DFT results

When V5Te4 (#87) is calculated with GAM, the N(E) within ~0.2 eV of E_F is 0.726 states/eV per atom, the spin polarization P close to the Fermi level is -6.50 % and the highest spin moment of any atom is 0.125 μB. We ran r²SCAN on ZrVFe2Ir2Ga2 (P-4m2) and found that its N(E) within ~0.2 eV of E_F is 0.392 states/eV per atom, its spin polarization P close to the Fermi level is 24.19 % and its highest spin moment of any atom is 1.157 μB.